DFT results

We ran r2SCAN+rVV10 on monoclinic CsRbSiTe<sub>2</sub>Se in C2/m, #12 and found that its occupied Te 5s band centre relative to the VBM is -9.83 eV, its tellurium 5p occupation number per atom is 4.8, its occupied Te 5p band centre relative to the VBM is -1.04 eV, its selenium 4p occupation number per atom is 4.6 and its occupied Se 4p band centre relative to the VBM is -2.73 eV.

We ran r2SCAN+U on monoclinic KLiPuCl<sub>5</sub> in C2/c, #15 and found that its occupied Cl 3p band centre relative to the VBM is -2.65 eV.

When orthorhombic KPaSe<sub>4</sub> in Cmme, #67 is calculated with r2SCAN+rVV10, the occupied Se 4p band centre relative to the VBM is -2.85 eV.

We ran r2SCAN+U on RbAgCeBr5 in C2/c and found that its occupied Ce 4f band centre relative to the VBM is -0.13 eV, its bromine 4p occupation number per atom is 5.5 and its occupied Br 4p band centre relative to the VBM is -2.30 eV.